Computed values

complex of added H and an O dangling bond (two Hf nearest neighbors) in the vicinity of the a-HfO2/single-layer WSe2 interface, in the amorphous HfO2, 1.4 Å away from interface 2 by HSE06+D3(BJ) (remark: one site in one model) → net spin moment of the cell at charge 0 0.00 μB
reaction Rh(CH3NC(CH2)NCH3)(CO)2* → Rh(CO)2* + CH3NC(CH2)NCH3* on Si-terminated MnP-type RhSi(011) (axes b < a < c) by optB88-vdW//rev-vdW-DF2 (remark: the same calculation in rev-vdW-DF2 missed its lab check) → energy barrier for the surface reaction from the adsorbed initial state 0.27 eV
adsorbed CH3CHCHCH2 on Mo(110) by rev-vdW-DF2 (remark: this method missed its lab check) → ΔE_form (ref. CH4(g) and H2(g)) 1.69 eV
[Hg(SO4)(H2O)5]⁰(aq), octahedral, singlet, ligand bound by 1 sulfuryl O; ligand, in any protonation state: sulfate by B3LYP-D4/C-PCM with no outer waters → bond length from Hg to the ligand's sulfuryl O 2.295 Å, shortest Hg–O(water) distance 2.389 Å, greatest mercury–oxygen bond length to an aqua ligand 2.456 Å